Calculated properties

Calculations on wurtzite aluminum phosphide with GFN1-xTB (tight binding) (remark: without LO-TO splitting) yield a highest zone-center phonon of 372 cm⁻¹.
With PET-OMat-S (machine-learned potential), we obtain for tantalum nitride (P6_3/mmc) (remark: without LO-TO splitting) a highest zone-center phonon of 626 cm⁻¹.
Calculations on zincblende SnGe with GGA-PBE (remark: without LO-TO splitting) yield a highest zone-center phonon of 219 cm⁻¹.
Calculations on TaRhCo2 (P4/mmm) (+0.75% equibiaxial strain in (100)) with PET-OMat-S (machine-learned potential) (remark: without LO-TO splitting) yield a highest zone-center phonon of 241 cm⁻¹.
With MACE-MPA-0+D3(BJ) (machine-learned potential), we obtain for a sheet of Hf3TiS8 (biaxial in-plane strain ε = +2%) (remark: without LO-TO splitting) a highest zone-center phonon of 341 cm⁻¹.
With PET-OMat-S+D3(BJ) (machine-learned potential), we obtain for Ga3Se2S (Cm) (remark: without LO-TO splitting) a highest zone-center phonon of 329 cm⁻¹.
With MACE-MPA-0 (machine-learned potential), we obtain for LaCo2GeSi (I4mm) (remark: without LO-TO splitting) a highest zone-center phonon of 336 cm⁻¹.
With PET-OMat-S (machine-learned potential), we obtain for CoPt3GeSi3 (Pm) (remark: without LO-TO splitting) a highest zone-center phonon of 422 cm⁻¹.
With GGA-PBEsol, we obtain for Na2Cd3Se4 (P-43m) (remark: without LO-TO splitting) a highest zone-center phonon of 264 cm⁻¹.
Calculations on MgZn2S3 (P3m1) (+2% equibiaxial strain in (0001)) with PET-OMAD-S+D3(BJ) (machine-learned potential) (remark: without LO-TO splitting) yield a highest zone-center phonon of 380 cm⁻¹.
With PET-OMat-S+D3(BJ) (machine-learned potential), we obtain for InGaSe2 (P-6m2) (remark: without LO-TO splitting) a highest zone-center phonon of 286 cm⁻¹.
Calculations on Cs3IBr2 (P-6m2) with PET-MAD-S 1.6 (machine-learned potential) (remark: without LO-TO splitting) yield a highest zone-center phonon of 94 cm⁻¹.